Simulation summary

compound  symmetry  case  method  ballistic conductance per unit area across the (001) plane [×10¹⁵ S/m²]  ballistic conductance per unit area across the (100) plane [×10¹⁵ S/m²]  ballistic conductance per unit area across the (010) plane [×10¹⁵ S/m²]  ballistic conductance per unit area across the (110) plane [×10¹⁵ S/m²]  ballistic conductance per unit area across the (101) plane [×10¹⁵ S/m²]  ballistic conductance per unit area across the (011) plane [×10¹⁵ S/m²]
LaPtGa  Pnma  r²SCAN geometry, b < a < c setting  r2SCAN + spin-orbit coupling  0.242  0.287  0.303  0.318  0.269  0.298